First-principles data

SnZn4Se5 [I-4m2, No. 119] | HSE | density 5.019 g cm⁻³ | average distance from each atom to its closest neighbor 2.522 Å | a 4.096 Å | length of lattice vector c 30.58 Å | average distance from the Sn site to its 4 nearest neighbors 2.894 Å
V3MoS5Se3 [P3m1, No. 156] | PBEsol+SOC | N(E) within ~0.4 eV of E_F 0.411 states/eV per atom | maximum local spin moment 0.747 μ_B | largest orbital moment magnitude on any atom 0.008 μ_B
AuCd-type NbPt | GGA-PBEsol | formation energy -0.7 eV atom⁻¹
GeSiC [Imm2, No. 44], [100] axis strained uniaxially by -3% | optB88-vdW | computed band gap 0.0 eV
Tl3BiS4 [I4/mmm, No. 139] | HSE (remark: without LO-TO splitting) | highest Γ-point phonon frequency 213 cm-1
Y3Ni2O6 [I4/mmm, No. 139] | r²SCAN (remark: without LO-TO splitting) | highest Γ-point phonon frequency 614 cm-1
PbZn5S4Te2 [Cm, No. 8] | GGA-PBEsol | conduction-band effective mass 0.37 mₑ
SrBiO3 [R3, No. 146] | HSE | computed band gap 3.2 eV
InB3As4 [R3m], at 10 GPa | LDA | N(E) within ~0.2 eV of E_F 0.194 states/eV per atom
CaFeCoSiP [Imm2, No. 44] | rev-vdW-DF2 | N(E) within ~0.4 eV of E_F 0.526 states/eV per atom | mixing enthalpy with respect to I4mm CaCo2SiP and I4mm CaFe2SiP -20.38 meV/atom
BaPtSnSi2 [I4mm, No. 107] | HSE12s | bulk modulus 88 GPa
Rb2HgO2 [I4/mmm, No. 139], -2% isotropic strain within the (110) plane | PET-OMat-S+D3(BJ) (machine-learned potential) | strain energy 4.534 meV/atom | mean in-plane stress σ_∥ (positive = tensile) -1.571 GPa
AlB2-type titanium diboride [P6/mmm, No. 191] | GGA-PBEsol (remark: doubtful) | Drude ħω_p (c-axis component) 3.364 eV
ordered Mg0.75Zn0.25O [P-6m2, No. 187], -0.75% isotropic strain within the (0001) plane | DSH | computed direct band gap 6.052 eV
ZrSi4C5 [P3m1, No. 156] | SCAN+rVV10 | formation energy -0.2 eV atom⁻¹
Al4PtNi [Cmmm, No. 65] | r²SCAN | computed band gap 0.0 eV
AgCuAlGaTe4 [I-4, No. 82] | GAM | bulk modulus 35 GPa
BaPtGa3 [I4mm, No. 107] | r2SCAN+D3(BJ) | formation energy -0.7 eV atom⁻¹
D019 Fe3Sn [P63/mmc] | HISS | computed band gap 0.0 eV
KCo2P2 [I4/mmm, No. 139] | HSE | lowest zone-center optical phonon frequency (negative if imaginary) 113.3 cm-1
HfTiMoNi [P4mm, No. 99] | GGA-PBEsol | elastic constant C13 112.9 GPa | elastic constant C33 268.3 GPa | elastic constant C44 49.41 GPa | Poisson's ratio (Voigt–Reuss–Hill average) 0.351 | polycrystalline longitudinal sound velocity 4.875 km/s | polycrystalline transverse sound velocity 2.333 km/s
Nb5Ru [P4/mmm, No. 123] | r²SCAN | V/N 17 Å³ per atom
LiIBr2 [C2/m] | EV93 | computed band gap 1.1 eV
In3Al4P7 [R3m, No. 160], using the In3Al4As7 cell parameters | HSE (remark: without LO-TO splitting) | highest Γ-point phonon frequency 428 cm-1
NbVW [I4mm, No. 107], using the VCrW cell parameters | r²SCAN | lowest zone-center optical phonon frequency (negative if imaginary) 218.3 cm-1
VAuAl [Cmcm] | PBEsol+DMFT | largest local d moment surviving at long times in the paramagnet 2.620 μ_B | largest instantaneous d-electron local moment 3.000 μ_B
Y6Zn3AlGa2 [Immm, No. 71] | SevenNet-l3i5 (machine-learned potential) | polycrystalline transverse sound velocity 1.981 km/s | Debye temperature from elastic wave velocities 232.8 K
ZrNbGeS6 [P3m1, No. 156] | HSE | N(E) within ~0.2 eV of E_F 0.203 states/eV per atom
La2Ni3Ge [P-6m2, No. 187], -0.5% isotropic strain within the (0001) plane | HISS+SOC | computed band gap 0.0 eV
lithium phosphide (Li3P) [Pm-3n, No. 223] | M06-HF | computed band gap 5.4 eV
Ga7AlN5As3 [P3m1, No. 156], -3% isotropic strain within the (0001) plane | r²SCAN (remark: without LO-TO splitting) | highest Γ-point phonon frequency 636 cm-1
PdZnAgCu [P4mm, No. 99] | PET-OMAD-S (machine-learned potential) | elastic constant C44 78.96 GPa | Poisson's ratio (Voigt–Reuss–Hill average) 0.396